Calculated properties

Formula, Symmetry, System, Method, Remark, ΔE_f [eV]
ScGaAl2O6, R3, "neutral Al-on-Ga antisite, 40-atom cell, from the pure elements", SevenNet-0 (machine-learned potential), -, -2.8
hafnium oxide, -, "neutral oxygen monovacancy (VO) in a sheet, 36-atom cell, Hf-rich", PBE, -, 1.8
triclinic ordered In0.2Al0.8Sb, P1, "neutral aluminum monovacancy (VAl) (site 4 of 4), 30-atom cell, from the pure elements", PBEsol, doubtful, 1.7
V2S2SeTe, P3m1, "neutral V vacancy (next to 6 S), 36-atom cell, from the pure elements", PBE+D3(BJ), -, 4.7
zinc-blende beryllium selenide, F-43m, "neutral lithium interstitial (Li_i), 32-atom cell, Be-rich", r2SCAN, doubtful, 1.9
trigonal GaAl2PAs2, P3m1, "neutral gallium monovacancy (VGa), 24-atom cell, from the pure elements", PBEsol, doubtful, 3.3
anatase-type zirconia, -, "neutral oxygen monovacancy (VO), 30-atom cell, Zr-rich", LDA, doubtful: it includes the strain energy of another functional's geometry, 1.3
hexagonal W2MoN3, P-6m2, "neutral nitrogen monovacancy (VN) (next to 6 W), 24-atom cell, from the pure elements", PET-OMat-S (machine-learned potential), -, 0.4
monoclinic ordered W0.375Mo0.625, C2/m, "neutral antisite molybdenum on the tungsten sublattice (MoW) (next to 4 Mo and 4 W), 32-atom cell, Mo-rich", PBE, doubtful: it includes the strain energy of another functional's geometry, 0.0
rhombohedral Hf2Ti2C3N, R-3m, "neutral carbon self-interstitial (C_i), 32-atom cell, from the pure elements", SevenNet-l3i5 (machine-learned potential), -, 3.5
monoclinic IrCoGeSi, P2_1, "neutral silicon monovacancy (VSi), 32-atom cell, from the pure elements", MACE-MPA-0 (machine-learned potential), -, 1.4
2H-silicon carbide, -, "neutral lithium interstitial (Li_i), under -0.75% of biaxial strain in the (0001) plane, 48-atom cell, Si-rich", r2SCAN, doubtful, 3.4